We ran DFT (PBEsol) on HgZnO₂(10-10) (R-3m) (slab thickness = 5.5 Å) and found that its electron affinity χ is 5.12 eV.

When the (100) surface of Cd4MnS4Se (I-4) (13.8 Å film) is calculated with DFT (PBEsol), the electron affinity χ is 4.79 eV.

We ran r2SCAN+rVV10 on a 2D sheet of Sn₅Ge₃O₈ (Pmm2) (2 monolayers) (remark: doubtful) and found that its electron affinity χ is 3.95 eV.

When Pb₂SnS₂Te(10-10) (P-3m1) (slab thickness = 14.8 Å) is calculated with hybrid DFT (HSE06), the electron affinity χ is 3.89 eV.

When Ge₃Si(100) (P2₁/m) (H-terminated 13.7 Å slab) is calculated with SG4, the electron affinity χ is 3.59 eV.

When RaCa₂As₂(11-20) (P-3m1) (slab thickness = 7.3 Å) is calculated with DFT (r2SCAN), the electron affinity χ is 2.66 eV.

When In₅AsSb₄(100) (I-4) (slab thickness = 10.2 Å) is calculated with DFT (r2SCAN) (remark: doubtful: the cells may differ in a second way, such as a distortion that only some of them made, so their differences needn't come from the stated change), the electron affinity χ is 3.92 eV.

When zincblende BePo(110) (slab thickness = 6.2 Å) is calculated with HISS+SOC, the electron affinity χ is 3.76 eV.

We ran DFT (r2SCAN) on Mg₂SSe(110) (I-42d) (slab thickness = 8.2 Å) and found that its electron affinity χ is 2.92 eV.

When CuCdAlS₃(010) (Cm) (slab thickness = 7.6 Å) is calculated with DFT (r2SCAN), the electron affinity χ is 3.65 eV.

When a sheet of Ga6Te2Se3S (Cm) (1 layer) is calculated with HSE06+D3(BJ) (remark: doubtful), the electron affinity χ is 3.39 eV.

When a (001) film of ZrS2 (about 13 Å thick) is calculated with hybrid DFT (HSE06), the electron affinity χ is 5.18 eV.

We ran hybrid DFT (HSE06) on Se_S (site 2 of 2) in a sheet of W₃MoS₄Te₄ (sublattice concentration 1/12) and found that its electron affinity χ is 3.58 eV.

When the (110) surface of RaTe (Fm-3m) (12.6 Å film) is calculated with DFT (PBEsol), the electron affinity χ is 2.52 eV.

We ran SCAN+rVV10 on Mo₂RuTe₄(010) (P-1) (slab thickness = 13.9 Å) and found that its electron affinity χ is 4.44 eV.

We ran hybrid DFT (HSE06) on BaBe₂N₂(101) (I4/mcm) (slab thickness = 4.7 Å) and found that its electron affinity χ is 0.95 eV.

When ZnAlSbTe(11-20) (R3m) (slab thickness = 6.5 Å) is calculated with DFT (PBEsol), the electron affinity χ is 4.60 eV.

We ran DFT (r2SCAN) on La₂AsSb(110) (P4/mmm) (slab thickness = 12.6 Å) and found that its electron affinity χ is 3.92 eV.

We ran rVV10 on a 2D sheet of Hf₂TiS₅Se (Cm) (3 monolayers) and found that its electron affinity χ is 5.66 eV.

We ran DFT (PBEsol) on HfO₂(100) (Pmn2₁) (slab thickness = 3.4 Å) and found that its electron affinity χ is 3.22 eV. Experiment gives HfO2 (phase not stated) an electron affinity of 2.7 eV.

We ran DFT (r2SCAN) on RbAg₂Cl₃(010) (Immm) (slab thickness = 8.2 Å) and found that its electron affinity χ is 3.16 eV.

We ran DFT (PBEsol) on MgSnSi₂O₆(001) (C2/c) (slab thickness = 5.1 Å) and found that its electron affinity χ is 2.43 eV.

When a sheet of ZrS2Br2 (P-1) (2 layers) is calculated with HISS, the electron affinity χ is 4.28 eV.

When GaNbO₄(001) (P2/c) (slab thickness = 12.4 Å) is calculated with HISS+SOC, the electron affinity χ is 3.51 eV.

We ran hybrid DFT (HSE06) on the (11-20) surface of Cd2In2O5 (R3m) (3.5 Å film) and found that its electron affinity χ is 4.34 eV.

When the (11-20) surface of CdSn2As2 (R-3m) (6.1 Å film) is calculated with DFT (r2SCAN), the electron affinity χ is 4.09 eV.

When Y₂Cu₂O₅(010) (C2/m) (slab thickness = 3.9 Å) is calculated with HISS (remark: doubtful: this k-mesh is coarse for a metal), the electron affinity χ is 4.64 eV.

When LiScSi₂O₆ clinopyroxene(001) (C2/c) (slab thickness = 10.1 Å) is calculated with hybrid DFT (HSE06), the electron affinity χ is 2.18 eV.

We ran DFT-LDA on BaBi₂O₆(10-11) (P-31m) (slab thickness = 11.1 Å) and found that its electron affinity χ is 6.05 eV.

We ran r2SCAN+rVV10 on Ga₃BNAs₃(010) (Cm) (slab thickness = 5.5 Å) and found that its electron affinity χ is 4.80 eV.

We ran HISS on InP(001) (P4₂/mnm) (slab thickness = 6.2 Å) and found that its electron affinity χ is 4.30 eV. As measured, InP (zincblende, F-43m) has an electron affinity of 4.35 eV (300 K).

We ran hybrid DFT (HSE06) on InGaAs₂(100) (P-4m2) (slab thickness = 18.7 Å) and found that its electron affinity χ is 4.09 eV.